Simulation summary

compound; space group; case; theory; volume per atom [Å³/atom]
TiPdPb; F4̄3m; -; SOGGA11-X; 20.4
Cu4Cd2HfSnS8; Amm2; +0.8% uniaxial strain along [100]; PET-MAD-S 1.6+D3(BJ) (machine-learned potential); 20.8